Simulation summary

- Hf3Rh2PdAl3 [P31m]: HSE12s density of states within about 0.4 eV of the Fermi level 0.371 states/eV per atom
- stannite Cu2CdSnTe4, Cr substitutional on Cu (Cr_{Cu}), on 1 of 8 sublattice sites: TASK net spin moment of the cell 5 μB, largest spin moment on one atom 3.795 μB
- Pb2CdSSe2 [Imm2]: OFR2 (remark: doubtful) hole mass (harmonic mean over directions) 0.294 m_e
- NiAs-type SnCu, Mn substitutional on Sn (Mn_{Sn}), on 1 of 16 sublattice sites: r2SCAN meta-GGA lattice constant a 4.118 Å, lattice constant c 5.008 Å, mean distance from the doped site to its 6 nearest neighbours 2.689 Å, change in volume per atom -1.119 %
- Sr2CuO3 [Immm], Ir substitutional on Sr (Ir_{Sr}), on 1 of 10 sublattice sites: vdW-DF3-opt2 (remark: doubtful: it includes the strain energy of another functional's geometry) substitution energy 8.08 eV
- ZrIr [Cmcm], (001) surface, 8.6 Å film: r2SCAN meta-GGA mean distance to the nearest neighbour 2.688 Å, distance between the film's outermost nuclei 6.740 Å, shortest distance between two atoms 2.645 Å
- Ca3FeN3 [Cmcm], (001) slab, d_slab = 7.4 Å: MS1 ionization potential 3.09 eV
- BaCo2O3 [P2/m]: GGA-PBEsol (remark: doubtful: it relaxed to a cell whose proportions differ from the given one's by over 8%) density of states within about 0.4 eV of the Fermi level 0.714 states/eV per atom, spin polarisation near the Fermi level -60.79 %, largest spin moment on one atom 1.113 μB
- CuInO3 [R3m], Cl substitutional on O (Cl_{O}) (site 3 of 3), on 1 of 21 sublattice sites: HSE06 hybrid DFT (remark: doubtful: it includes the strain energy of another functional's geometry) substitution energy 1.34 eV
- PuSb2 [Cmce]: r2SCAN meta-GGA density of states within about 0.4 eV of the Fermi level 0.955 states/eV per atom, spin polarisation near the Fermi level 65.19 %, largest spin moment on one atom 5.020 μB
- Zr2TaC2 [C2/c], neutral C vacancy (V_{C}), 30-atom supercell: GGA-PBEsol density of states within about 0.4 eV of the Fermi level 0.451 states/eV per atom
- SrTeO4 [P2/c], (010) slab, d_slab = 18.1 Å: rev-vdW-DF2 calculated smallest direct gap 2.058 eV